Calculated properties

| Compound | Space group | Method | Result |
|---|---|---|---|
| SmInSe2 | R-3m, No. 166 | r2SCAN+rVV10 | density ρ 6.02 g/cm^3 |
| Mg3SbN | Pm-3m, No. 221 | r²SCAN | density ρ 4.23 g/cm^3; ΔE vs. competing phases -37 meV atom⁻¹; cohesive energy E_c 3.25 eV per atom |
| RbKCeTeO6 | R3 | r2SCAN+rVV10 | density ρ 4.68 g/cm^3; ΔE vs. competing phases 122 meV atom⁻¹; cohesive energy E_c 4.74 eV per atom |
| Ba2CaCl6 | P-62m, No. 189 | HSE06 | calculated minimum vertical gap between the valence and conduction bands 5.38 eV |